Computed values

With r2SCAN, we obtain for paramontroseite VO2 a G of 59 GPa and a Young's modulus of 145 GPa.

Calculations on CoVO4 (space group Imma) with r²SCAN+U yield a total magnetic moment per atom of 0.00 Bohr magnetons per atom.

With r²SCANh, we obtain for Ag16BiTa15O48 (space group R-3) a ΔHf of -2.15 eV per atom.

With r2SCAN, we obtain for AlWO4 (space group I41md) a largest local moment of 0.40 μB, a Js of 0.00 T and an energy of the lowest non-ferromagnetic order relative to the ferromagnetic state of -9 meV per magnetic atom.

Calculations on a dilute Cu solute in Hf2ZrB6 (space group P6/mmm) with r2SCAN yield a dilute heat of solution of Cu of 0.89 eV, a copper solution energy E_sol at saturation of 1.15 eV, a volume change per Cu solute atom of 9.2 Å³ and an excess of the dissolution enthalpy at saturation over its element-referenced value of 0.26 eV.

With r²SCAN+rVV10, we obtain for the (332) surface of Zr2Si (space group I4/mcm) a work function Φ of 3.99 eV.

Calculations on RaTaO3 (space group Pm-3m) with r²SCAN+rVV10 yield a crystallographic density Dx of 10.78 g/cm³, an energy above the convex hull of competing phases of 46 meV/atom, a cohesive energy (E_coh) of 6.83 eV per atom and a DOS(EF) of 0.24 per eV per atom.

Calculations on Ba3SiO4 (space group I4/mcm) with r2SCAN yield a ΔHf of -2.75 eV per atom.

Calculations on W2ReGa (space group P4/nmm) with r2SCAN yield a cell volume per atom of 15.1 Å^3/atom.

With r²SCAN+U, we obtain for RbFeAs2O7 (space group P21/c) a ΔHf of -1.68 eV per atom.

With r2SCAN, we obtain for LuHfTaN4 (space group Cmc21) a crystallographic density Dx of 11.76 g/cm³, an energy above the convex hull of competing phases of -23 meV/atom and a cohesive energy (E_coh) of 7.13 eV per atom.

With HSE06, we obtain for CdBe31Te32 (space group P-43m) a total magnetic moment per atom of 0.00 Bohr magnetons per atom.

Calculations on HfF4 (space group R3m) with r²SCAN+rVV10 yield a ΔHf of -4.05 eV per atom. When HfF4 (C2/c) is measured, the formation enthalpy is -1930 kJ/mol (298 K, fluorine bomb calorimetry).

With r2SCAN, we obtain for Au2AlGe3As (space group Pmma) a cell volume per atom of 21.5 Å^3/atom.

Calculations on a (100)-oriented Ba4Ge2Te3 surface (space group F-43m) with r²SCAN+rVV10 yield a surface formation energy of 0.29 J/m².

Calculations on ZrSn2 (space group Fddd) with r2SCAN yield a cell volume per atom of 22.8 Å^3/atom.

Calculations on In3AlSb4 (space group P-43m) with r²SCAN+rVV10 yield a G of 24 GPa and a Young's modulus of 63 GPa.

Calculations on BaGeC (space group Cmcm) with LDA yield a total magnetic moment per atom of 0.00 Bohr magnetons per atom.

With r2SCAN, we obtain for Ba5Nb2O9(O2) (space group C2/c) a self-trapped electron level depth of 1.80 eV and an EST (electron) of 0.74 eV.

Calculations on H_i in AlSiTe3 (space group P-31m) with the study of a defect (r²SCAN+rVV10, against HSE06's band edges) yield an E_f(defect) at EF = (EV + EC)/2 for the most favorable chemical potentials of 1.61 eV.

With r2SCAN, we obtain for a (010)-oriented Ca2ScO3 surface (space group Immm) a surface formation energy of 0.66 J/m².

With r2SCAN, we obtain for a (100)-oriented CsHf2B6 surface (space group Pbcm) a work function Φ of 2.03 eV.

Calculations on BaLa3Sc2Mg2Ge4H3 (space group P4/nmm) with r2SCAN yield a total magnetic moment per atom of 0.00 Bohr magnetons per atom.

Calculations on AgHg (space group Pmma) with PBEsol yield a cell volume per atom of 18.7 Å^3/atom.